First-principles data

SOGGA gives Fe9Se7S in F-43m, no. 216 (remark: doubtful) a net moment of 0.76 μB per atom. vdW-DF-cx predicts that a neutral scandium-site vacancy in Sc2Ru3In in Cmmm, no. 65 (24-atom supercell, referenced to the pure elements) (remark: doubtful: it includes the strain energy of another functional's geometry) has a defect formation energy of 4.54 eV. PBEsol predicts that ordered Sr0.25Ca0.75Ag in P4/mmm, no. 123 has a density of states within about 0.4 eV of the Fermi level of 0.665 states/eV per atom. MACE-MPA-0 (machine-learned potential) gives Fe2PtCoNi5 in Cm, no. 8 an energy of formation of -0.08 eV per atom. PBEsol gives a neutral K vacancy in CsKNiC4N4 in C2/c (44-atom cell, from the pure elements) a defect formation energy of 4.56 eV. SevenNet-l3i5 (machine-learned potential) gives a neutral platinum-on-iron antisite defect (next to 4 Fe and 8 Pd) in Fe3PtPd2 in Pmmm, no. 47 (36-atom supercell, referenced to the pure elements) a defect formation energy of -0.34 eV. r²SCAN gives a neutral germanium-site vacancy (5-fold site) in La2Zn4SnGe3 in P-4m2, no. 115 (simulation box of 30 atoms) a mean outward shift of the defect site's first shell of neighbours of -0.567 Å and a largest shift of a host atom of 2.091 Å. r²SCAN predicts that Au7Cu2 in P-62m, no. 189 has a lattice constant a of 7.811 Å and a lattice constant c of 2.799 Å. PBEsol predicts that gallium on the indium site (site 3 of 3) in Ca2In8Sn in Cmmm, no. 65 (1-in-24 replacement) has a density of states within about 0.4 eV of the Fermi level of 0.487 states/eV per atom. r2SCAN+rVV10 gives lanthanum on the yttrium site in Ba2CaYTe4 in P2/m, no. 10 (1-in-4 replacement) (remark: doubtful: it includes the strain energy of another functional's geometry) a substitution energy of -0.44 eV. PBEsol+DMFT predicts that the (10-10) surface plane of TiNb2C in P63/mmc, no. 194 (thickness t = 5.3 Å) has a largest lasting moment of a d shell in the paramagnet of 0.738 μB, a largest instantaneous moment of a d shell of 1.820 μB and a mass enhancement of the quasiparticles of 1.355. HSE06 gives the (0001) surface plane of La2Y3 in R-3m, no. 166 (thickness t = 14.5 Å) a calculated band gap of 0.00 eV. r²SCAN predicts that a neutral tin-site vacancy in MgSc2Pd4Sn in R-3m, no. 166 (simulation box of 32 atoms) has a density of states within about 0.4 eV of the Fermi level of 0.491 states/eV per atom. r²SCAN gives a neutral Y vacancy (8-fold site) in Y5Si3 in I4/mcm (32-atom cell, Y-rich) a defect formation energy of 1.75 eV. r2SCAN+rVV10 predicts that copper on the germanium site in orthorhombic perovskite ZnGeO3 (1-in-8 replacement) has a substitution energy of 5.11 eV. OFR2 predicts that a neutral bismuth-on-nickel antisite defect in NiBiSe in P213, no. 198 (24-atom supercell, referenced to the pure elements) (remark: doubtful: it includes the strain energy of another functional's geometry) has a defect formation energy of 1.82 eV.